Computed values

r²SCAN predicts that a neutral vacant N site (Va_N) (next to 2 Hf and 4 Ti) in hafnium zirconium titanium nitride (Hf3ZrTi2N6) in P4/mmm, No. 123 (48 atoms per supercell, pure elements as reference) has an E_form of 3.14 eV.

PET-OMat-S (machine-learned potential) predicts that a neutral Pd antisite on the Y site (Pd_Y) in Y-Ti-Pd compound Y2TiPd9 in P4/mmm, No. 123 (24 atoms per supercell, pure elements as reference) has an E_form of 3.46 eV.

r²SCAN gives a neutral vacant S site (Va_S) (site 4 of 4) in Zn7HgS4Te4 in P3m1, No. 156 (48 atoms per supercell, pure elements as reference) an E_form of 3.94 eV.

r²SCAN predicts that a neutral Co-on-Mn antisite in Ti2MnIr2CoAl2 in P-4m2 (32-atom cell, from the pure elements) (remark: doubtful) has an E_form of -0.82 eV.

PET-OMat-S (machine-learned potential) predicts that a neutral vacant Ag site (Va_Ag) in Pt-Pd-Ag compound PtPd9Ag2 in P4/mmm, No. 123 (24 atoms per supercell, pure elements as reference) has an E_form of 1.41 eV.

PBEsol gives neutral interstitial O (O_i) in scandium copper zirconium selenide (ScCuZrSe4) in Imma, No. 74 (28 atoms per supercell, pure elements as reference) an E_form of -1.38 eV.

r2SCAN+SOC gives a neutral vacant Pd site (Va_Pd) (next to 9 Pd and 3 Rh) in Rh-Pd compound RhPd4 in R-3m, No. 166 (supercell size: 35 atoms, chemical potential limit: Pd-rich) (remark: doubtful: it includes the strain energy of another functional's geometry) an E_form of 1.23 eV.

PBEsol predicts that a neutral Ru-on-Mg antisite (site 2 of 3) in Mg3Ru in I4/mmm (32-atom cell, Ru-rich) has an E_form of 1.15 eV.

PET-MAD-S 1.6 (machine-learned potential) predicts that a neutral Po antisite on the Mg site (Po_Mg) in In2MgPo4 in I-4, No. 82 (35 atoms per supercell, pure elements as reference) has an E_form of 2.41 eV.

OFR2 gives a neutral O interstitial in TiNb2Al9 in Fmmm (36-atom cell, from the pure elements) (remark: doubtful: it includes the strain energy of another functional's geometry) an E_form of -1.94 eV.

HSE06 predicts that a neutral vacant Y site (Va_Y) in yttrium rhodium silicide (YRh4Si2) in P42/mnm, No. 136 (28 atoms per supercell, pure elements as reference) (remark: doubtful: it includes the strain energy of another functional's geometry) has an E_form of 5.13 eV.

PBEsol predicts that a neutral Ru vacancy (next to 6 Ru, 7 Si and 1 Ti) in TiRu6Si5 in C2/m (36-atom cell, from the pure elements) (remark: doubtful) has an E_form of 2.15 eV.

HSE06 gives a neutral N vacancy (site 5 of 7) in ScGa3Al3N7 in Cm (42-atom cell, from the pure elements) (remark: doubtful: it includes the strain energy of another functional's geometry) an E_form of 4.11 eV.

PET-OMAD-S (machine-learned potential) predicts that a neutral Au vacancy (7-fold site) in SrAu3In3 in Pmmn (28-atom cell, from the pure elements) has an E_form of 1.17 eV.

r²SCAN gives a neutral vacant Pd site (Va_Pd) (site 3 of 5) in Zr-Pd-Sn compound ZrPd14Sn in P4/mmm, No. 123 (32 atoms per supercell, pure elements as reference) an E_form of 1.61 eV.

PBEsol predicts that a neutral vacant Co site (Va_Co) in Co-Pt-Ni compound CoPt2Ni in Pmm2, No. 25 (32 atoms per supercell, pure elements as reference) has an E_form of 1.57 eV.

GAM gives a neutral Au antisite on the Cu site (Au_Cu) (13-fold site) in Au-Cu compound Au4Cu3 in I4/mmm, No. 139 (supercell size: 35 atoms, chemical potential limit: Cu-rich) (remark: doubtful: it includes the strain energy of another functional's geometry) an E_form of 0.52 eV.

MACE-MPA-0 (machine-learned potential) gives a neutral Hf interstitial in Hf2NbS3Te3 in P3m1 (36-atom cell, from the pure elements) (remark: doubtful: it includes the strain energy of another functional's geometry) an E_form of -1.50 eV.

HSE06+D3(BJ) gives a neutral vacant Br site (Va_Br) (1-fold site) in TeBr4 in C2/c, No. 15 (supercell size: 30 atoms, chemical potential limit: Te-rich) (remark: doubtful: it includes the strain energy of another functional's geometry) an E_form of 0.79 eV.

PBEsol predicts that a neutral Sn antisite on the Hf site (Sn_Hf) (site 2 of 3) in Hf5C3Sn2 in P-1, No. 2 (30 atoms per supercell, pure elements as reference) has an E_form of 4.36 eV.

SevenNet-0+D3(BJ) (machine-learned potential) predicts that a neutral S antisite on the Mo site (S_Mo) in tungsten molybdenum tin sulfide (WMo2SnS8) in P-6m2, No. 187 (48 atoms per supercell, pure elements as reference) has an E_form of 4.75 eV.

r²SCAN gives a neutral vacant P site (Va_P) (site 2 of 4) in Al5InP4As2 in Pm, No. 6 (24 atoms per supercell, pure elements as reference) an E_form of 4.47 eV.

PBEsol predicts that a neutral Ca vacancy (site 1 of 2) in Ca2Au2AsSb in P3m1 (24-atom cell, from the pure elements) has an E_form of 2.80 eV.

r²SCAN gives a neutral vacant Ti site (Va_Ti) (next to 3 As, 3 Ga and 2 Ti) in titanium gallium arsenide (Ti10Ga3As3) in P-62m, No. 189 (48 atoms per supercell, pure elements as reference) an E_form of 2.21 eV.

PBEsol predicts that a neutral vacant Pd site (Va_Pd) (next to 5 Au, 4 Pd and 3 Sc) in Sc-Pd-Au compound Sc2Pd5Au5 in C2/m, No. 12 (36 atoms per supercell, pure elements as reference) has an E_form of 1.59 eV.

PBEsol gives a neutral Cl antisite on the S site (Cl_S) in ZrHg3S2Cl6 in P21/c, No. 14 (48 atoms per supercell, pure elements as reference) an E_form of 1.02 eV.

WC predicts that a neutral Al-on-Ga antisite (site 2 of 3) in YGa6AlN8 in P-42m (32-atom cell, from the pure elements) (remark: doubtful: it includes the strain energy of another functional's geometry) has an E_form of -1.75 eV.

PBEsol gives a neutral vacant Ti site (Va_Ti) in lead aluminum titanium oxide (PbAl2TiO6) in C2/c, No. 15 (40 atoms per supercell, pure elements as reference) an E_form of 11.76 eV.

r2SCAN+rVV10 predicts that the neutral P self-interstitial (P_i) in indium gallium phosphide (In2Ga3P5) in C2, No. 5 (30 atoms per supercell, pure elements as reference) has an E_form of 3.33 eV.

MACE-MPA-0 (machine-learned potential) predicts that a neutral H interstitial in InGaAl3P5 in Cm (30-atom cell, from the pure elements) has an E_form of 1.00 eV.

PBEsol predicts that a neutral vacant Ca site (Va_Ca) (site 2 of 2) in calcium antimonide (CaSb) in P-62m, No. 189 (supercell size: 36 atoms, chemical potential limit: Sb-rich) (remark: doubtful) has an E_form of 1.91 eV.

vdW-DF3-opt1 predicts that a neutral vacant Se site (Va_Se) (site 1 of 2) in Pb4SSe3 in Imm2, No. 44 (32 atoms per supercell, pure elements as reference) (remark: doubtful: it includes the strain energy of another functional's geometry) has an E_form of 2.23 eV.